HISS run on O vacancy–NH complex near the amorphous SiO₂/amorphous InGaZnO₄ interface (model 2), at a depth of 0.5 Å in amorphous InGaZnO₄ from interface 2 (remark: one site in one model; the defect moves or rebonds away from this site; a lower structure may be missing; not checked against measurements) finished: binding energy (positive if bound) relative to a free NH radical (Fermi level at mid-gap of amorphous InGaZnO4) = 2.11 eV, binding energy (positive if bound) relative to a free NH radical (Fermi level at the CBM of amorphous InGaZnO4) = 5.66 eV
DFT-HSE06 run on an O vacancy with added NH near the interface of amorphous Al2O3 on amorphous InGaZnO4, 0.2 Å into the amorphous InGaZnO4 from interface 1 (remark: one site in one model; a lower structure may be missing; includes a wider rearrangement of the stack; not checked against measurements) finished: binding energy (positive if bound) relative to a free NH radical (charge +2 before and after) = 2.23 eV